First-principles data

r2SCAN run on GdWO4Cl (space group C2/m) (remark: the magnetic order is undecided) finished: total magnetic moment per atom = 0.00 μ_B/atom